RbTlEr$_4$Ta$_2$W$_4$O$_{24}$ [P2$_1$] by PBE0 (remark: 4f levels left out) → computed direct band gap 6.56 eV
Ga2OF4 [P-3c1] by DFT-HSE06 → computed direct band gap 5.05 eV
BeSiAs$_2$ [Pmc2$_1$] by DFT-HSE06 → computed direct band gap 1.54 eV, computed band-gap energy (incl. SOC) 1.12 eV
ordered Hg$_{0.25}$Zn$_{0.75}$Te [I$\bar{4}$2m] by DFT-HSE06 → computed direct band gap 1.63 eV, computed band-gap energy (incl. SOC) 1.33 eV